Simulation summary

crystal; symmetry; case; theory; remark; result
bare Ru(0001); -; "reaction [C4H11O3P]* + Ru(PhEt)(Et-chd) → [C4H11O3P]Ru(PhEt)* + Et-chd (Ru(PhEt)(Et-chd) = (1-ethyl-1,4-cyclohexadiene)(ethylbenzene)ruthenium) at a full inhibitor layer of butylphosphonic acid (bound by BuPO3H2 → PC4H10O3* + ½ H2; 5.7 per nm²), less one molecule per cell,, 1.57 nm² cell"; rev-vdW-DF2//r2SCAN+rVV10; "not checked against measurements; from a constrained structure, not a true saddle; the reference layer relaxed to a lower form"; "apparent activation energy relative to the separated reactants 4.35 eV; ETS − EIS, with the adsorbed state as initial state (IS) 5.01 eV"
amorphous multicomponent oxide with In, Ga and Zn cations in a mole ratio of 3:1:2; -; "In atom (bonded to 5 O; 2.81 Å from the defect) at interstitial H (charge -1; as a hydroxyl; nearest metals Zn at 2.3 Å, Ga at 2.4 Å, Zn at 2.7 Å, In at 2.8 Å and Ga at 2.8 Å)"; r2SCAN; "such values missed their lab check, which had only other elements; a learned potential made the glass; it may ionize in a larger cell; metals trap two of the electrons, and in HSE06 such forms are almost never as stable as charge +1; includes a lasting rearrangement of the glass"; "indium-115 quadrupolar coupling C_Q -165 MHz; electric field gradient asymmetry parameter 0.64"
ZnO (P63mc) with Sb on 6.25% of the Zn sites (2.6×10²¹ cm⁻³); -; periodic array of neutral dopants, at the undoped r2SCAN lattice, site symmetry 1, no spin-orbit coupling; TASK on r2SCAN geometries; "not checked against measurements; another form is close in energy, and other methods may prefer it; its carriers are neither clearly free nor bound"; "ΔEV on doping (host-core aligned) -0.011 eV; spectral weight retained by the valence band edge 72 %; Sb character at the top of the valence band 1.3 %"
gas-phase dissociation BH3(thf) → BH3 + THF; -; thf: tetrahydrofuran; B2GP-PLYP-D3(BJ)//ωB97X-D3(BJ); not checked against measurements; BDE at 0 K 0.81 eV
wurtzite GaN; P6₃mc; P at the N position next to a F interstitial defect, charge +1, atom: Ga with 4 N at 1.89 to 2.42 Å and 1 F at 1.94 Å, 1.9 Å from the defect; r2SCAN ΔSCF; such values missed their lab check, which had only other elements; "Ga 2p binding energy shift with respect to the pristine bulk 1.00 eV; Ga 2p BE shift due to initial-state effects, relative to the perfect lattice 0.95 eV; final-state term of the Ga 2p CLS (referenced to the defect-free bulk) 0.05 eV"
silicon (100)-(2×1) with a single chlorine on each dimer atom; -; "etch step Cl(g) → Cl (on its neighbour Si), with the surface's Ge-Si (the named bond) parted (the first reaction of Cl• near the Ge-Si dimer bond of (*Si)2(*SiCl)GeCl; Ge in place of the reacting Si atom), 1.18 nm² cell"; RPBE//r2SCAN+rVV10; "r2SCAN+rVV10 missed its lab check on barriers; another bond may react more easily; its electronic state is in doubt; semilocal DFT tends to lower or remove radicals' barriers; the etchant has already bound at the start; the path was followed in a higher electronic state; the saddle may be that of another motion; without the halogen atom's spin-orbit coupling"; ETS relative to the separated reactants -0.48 eV
Cl substituting for Rh at the Σ3 (111)[1-10] symmetric tilt grain boundary in CsCl-type RhAl; -; one solute atom per 0.61 nm²; PBEsol; not checked against measurements; ΔE_seg for the lowest-energy segregation site, bulk RhAl substitutional reference (negative = attractive) -1.99 eV
CH2CCH2 adsorbed on Cu(111); -; -; optB88-vdW//rev-vdW-DF2; the same calculation in rev-vdW-DF2 missed its lab check; "E_ads (negative if bound) -0.58 eV; formation energy relative to CH₄(g) and H₂(g) 4.07 eV"
Si₂ON₂; Cmc2₁; Pt interstitial defect; DD-RSH-CAM; "a lower state may be missing; a further charge may be stable; this method missed its lab check"; most positive stable charge state 2 e
O vacancy close to the Ge(001)/GeO₂ interface; -; 2.5 Å into the amorphous GeO2 from interface 2, at a site bonded to 2 Ge; TASK; "one site in one model; one charge is only metastable; not converged with the cell's size; the same calculation in HSE06 missed its lab check"; "Et − Ev (+2/+1), Ge -1.18 eV; Et − Ev (+1/0), Ge -0.75 eV"
rhodium (211) surface with adsorbed OH; -; 1.07 nm² cell; optB88-vdW//rev-vdW-DF2; -; "average formation energy per adsorbate with respect to H₂O and H₂ gases, 0.9 adsorbates/nm² -0.62 eV; average formation energy per adsorbate with respect to H₂O and H₂ gases, 3.7 adsorbates/nm² -0.49 eV; average formation energy per adsorbate with respect to H₂O and H₂ gases, 5.6 adsorbates/nm² -0.36 eV; average formation energy per adsorbate with respect to H₂O and H₂ gases, 7.5 adsorbates/nm² -0.32 eV; average formation energy per adsorbate with respect to H₂O and H₂ gases, 11.2 adsorbates/nm² -0.25 eV; average formation energy per adsorbate with respect to H₂O and H₂ gases, 15.0 adsorbates/nm² -0.08 eV"
H interstitial near where Al₂O₃ meets the (0001) face of Al₀.₂₅Ga₀.₇₅N; -; 3.8 Å into the amorphous Al2O3 from interface 1, the Ga face, (0001), of Al0.25Ga0.75N against Al2O3, bonded to 1 O at charge +1, bonded to 2 Al at charge -1, Fermi level at the VBM of Al0.25Ga0.75N, against H2 molecules; HSE06; "one site in one model; its depth differs with its charge; not checked against measurements"; formation energy, charge state +1 -2.33 eV
gaseous AlMe2(NHtBu); -; name: (tert-butylamido)dimethylaluminium; binary-encounter-Bethe (BEB) theory on Hartree-Fock orbitals with an ωB97M-V threshold; not checked against measurements; "σ_max (total electron-impact ionization) 21.8 Å²; electron ionization (EI) cross-section peak energy 73 eV"
bare W(110); -; "reaction HfCp(NMe2)3 → C11H22HfN3* + H* (by C-H scission; HfCp(NMe2)3 = (cyclopentadienyl)tris(dimethylamido)hafnium) at a full inhibitor layer of acetylacetone (enol) (bound by Hacac → C5H7O2* + ½ H2; 2.7 per nm²), less one molecule per cell,, 1.48 nm² cell"; rev-vdW-DF2//r2SCAN+rVV10; not checked against measurements; "apparent activation energy relative to the separated reactants -0.73 eV; ETS − EIS, with the adsorbed state as initial state (IS) 1.11 eV; ΔETS = ETS(with inhibitor) − ETS(without inhibitor), best site on each surface 1.94 eV; ΔE_rxn (separated reactants → adsorbed products) -1.73 eV"
a free-standing (111) film of 5 cation layers cut from polar orthorhombic (Pca21) ZrO2; -; polar axis c, 1×2 cell, with 3 × (F⁻ added on the positive face and O replaced by F on the negative face) per 92 Å² cell; r2SCAN+rVV10; not checked against measurements; "avg. bond length (cation layer no. 1 from the +P surface) 2.125 Å; avg. bond length (cation layer no. 2 from the +P surface) 2.169 Å; avg. bond length (cation layer no. 3 from the +P surface) 2.150 Å; avg. bond length (cation layer no. 4 from the +P surface) 2.147 Å; avg. bond length (cation layer no. 5 from the +P surface) 2.119 Å"
the gas-phase dissociation ZnMe2(NHMe2)⁺ → ZnMe(NHMe2) + CH3⁺; -; -; ωB97M-V//ωB97X-D3(BJ); not checked against measurements; 0 K dissociation energy 5.35 eV
gas-phase reaction MoOF4 + HOSiH2OSiH2OH → MoO(OSiH2OSiH2OH)F3 + HF; -; "second reactant: a molecular model of a pair of neighbouring silanols; surface modeled: silica"; ωB97M-V//ωB97X-D3(BJ); "not checked against measurements; a proton relay through the neighboring OH wasn't searched, and can be far lower"; enthalpic barrier at 298 K from infinitely separated reactants along the singlet reaction path -1.1 kJ/mol
indium gallium oxide (amorphous, 1 In per 1 Ga); -; "O atom (bonded to 2 In and 2 Ga; 2.88 Å from the defect) at interstitial H (charge -1; as H on metal; nearest metals Ga at 1.6 Å, Ga at 2.0 Å, Ga at 2.8 Å, In at 3.2 Å and In at 3.2 Å)"; HSE06 on r2SCAN geometries; "such values missed their lab check; a learned potential made the glass; usually not the lowest form at this charge"; ¹⁷O QCC (C_Q) 0.55 MHz
two-atom system of uncharged Co and Ir in free space; -; lowest electronic state found, relative to the separate atoms; scalar-relativistic MP2; "not checked against measurements; lacks spin-orbit coupling, which matters here; far from CCSD(T), as second order isn't enough"; "interatomic potential at 1.3 Å 26.52 eV; interatomic potential at 1.4 Å 13.76 eV"
gas-phase ion-pair formation e⁻ + GaMe2(NH2) → GaMe2⁺ + NH2⁻ + e⁻; -; -; r2SCAN-D4//ωB97X-D3(BJ); not checked against measurements; thermochemical onset at 0 K 9.25 eV
a single Mo adatom at a close-packed step, with Ta in every second site of its edge, of Mo(110); -; -; transition-state theory on RPBE with r2SCAN+rVV10's prefactor; "the same calculation in r2SCAN+rVV10 missed its lab check on barriers; the added element's arrangement is assumed"; "per-path rate constant for interlayer hopping down the step at 25 °C 2.6e-21 s⁻¹; per-path rate constant for interlayer hopping down the step at 100 °C 1.2e-14 s⁻¹; per-path rate constant for interlayer hopping down the step at 250 °C 4.8e-07 s⁻¹; per-path rate constant for interlayer hopping down the step at 400 °C 0.0079 s⁻¹"
amorphous multicomponent oxide with In, Ga and Zn cations in a mole ratio of 2:1:1; -; "O atom (bonded to 1 In, 1 Ga and 1 Zn; 3.40 Å from the defect) at an O vacancy holding one H (charge -1; as H on metal; the missing O was bonded to 1 In, 1 Ga and 1 Zn; nearest metals In at 2.2 Å, In at 2.6 Å, Ga at 3.3 Å, Zn at 3.6 Å and Ga at 3.8 Å)"; LAK on r2SCAN geometries; "such values missed their lab check; a learned potential made the glass; it may ionize in a larger cell; metals trap two of the electrons, and in HSE06 such forms are almost never as stable as charge +1; includes a lasting rearrangement of the glass"; ¹⁷O QCC (C_Q) 3.65 MHz
wurtzite AlN with 16.7% Nd on the cation sublattice; -; stress-free, one quasi-random Al40Nd8N48 cell, single domain; HSE06; not checked against measurements; "second-order elastic constant C11 301 GPa; second-order elastic constant C12 133 GPa; second-order elastic constant C13 110 GPa; second-order elastic constant C33 305 GPa; second-order elastic constant C44 86 GPa"
NbSi₂; P6₂22; randomly distributed Si vacancies, 3.2 per 100 lattice sites, or 5% of the Si sites; PBEsol; -; "typical Nb–Nb nearest-neighbor distance 3.22 Å; typical separation of Nb from its nearest Si neighbour 2.60 Å; typical Si–Si nearest-neighbor distance 2.56 Å"
β-Si₃N₄(10-10) with 4.5 surface NH₂ and 4.5 surface NH species per square nanometre; -; reaction NH2* + H2S → SH* + NH3 (surface group's replacement), 1.32 nm² cell; transition-state theory on HSE06-D3(BJ)//r2SCAN+rVV10; not checked against measurements; "decadic logarithm of the rate per available site in 1/s, from the gas phase over the barrier, at 1 Torr and 100 °C -6.1; decadic logarithm of the rate per available site in 1/s, from the gas phase over the barrier, at 1 Torr and 200 °C -4.5; decadic logarithm of the rate per available site in 1/s, from the gas phase over the barrier, at 1 Torr and 300 °C -3.4; decadic logarithm of the rate per available site in 1/s, from the gas phase over the barrier, at 1 Torr and 400 °C -2.7; log₁₀ of the first-order rate constant for crossing the barrier from an intermediate, in s⁻¹, at 100 °C -2.0; log₁₀ of the first-order rate constant for crossing the barrier from an intermediate, in s⁻¹, at 200 °C 1.0"
zinc-blende GeSi; -; Cu at the Ge position, with the pure elements as reservoirs; HSE06; not checked against measurements; "energy of defect formation with the Fermi level at the gap centre 2.28 eV; thermodynamically stable charge state at EF = E_VBM + Eg/2 -1 e; formation energy at the VBM for charge state -1 2.83 eV; formation energy at the VBM for charge state -2 3.48 eV"
neutral loss of Br from rearranged gaseous SbOBr₂⁺ yielding the fragment ion SbOBr⁺; -; -; ωB97M-V//ωB97X-D3(BJ); not checked against measurements; 0 K dissociation energy 2.16 eV
monoclinic HfO₂; P2₁/c; H interstitial defect, net spin 0 μB at charge +1 and 1 μB at charge 0, in a metastable form at charge 0; HSE06; "one charge is never the lowest (negative U); such energies were too low in their lab check"; optical ionization energy (vertical) for electron detrapping from charge 0 1.26 eV
Ta₂N; P-31m; Li at the Ta position; r2SCAN; -; "QTAIM atomic charge q(Li) 0.87 e; magnetic moment on the Li atom 0.0 μ_B; relaxation volume -2.6 Å^3; nearest Li–N separation 2.15 Å"
titanium at the coincidence-lattice interface of ruthenium (0001) with the nitrogen-terminated (111) face of TiN; -; one solute atom per 1.01 nm², matched at 16:13 surface cells, rotated by 13.9°, TiN strained by 0.3% and 0.3%; PBEsol; "not checked against measurements; an idealized interface, with no sites tried inside the TiN"; E_seg,min (from a bulk Ru substitutional site, negative if bound) -2.30 eV
CuAl₂ (θ phase) (211) twin boundary with Sn on Al sites; -; substituting for Al 1.5 Å from the boundary plane, one solute atom per 0.74 nm²; r2SCAN; not checked against measurements; segregation energy from substitutional solution in the CuAl₂ bulk (negative when the solute is bound) 0.03 eV
indium gallium oxide (amorphous, 1 In per 5 Ga); -; "In atom (bonded to 6 O; 3.70 Å from the defect) at an O vacancy holding one H (charge -1; as H on metal; the missing O was bonded to 3 Ga; nearest metals Ga at 1.6 Å, In at 1.8 Å, Ga at 2.1 Å, Ga at 3.1 Å and Ga at 3.4 Å)"; r2SCAN; "such values missed their lab check, which had only other elements; a learned potential made the glass; metals trap two of the electrons, and in HSE06 such forms are almost never as stable as charge +1; the sign means little, as η is near 1"; "indium-115 quadrupolar coupling C_Q 221 MHz; electric field gradient asymmetry parameter 0.93"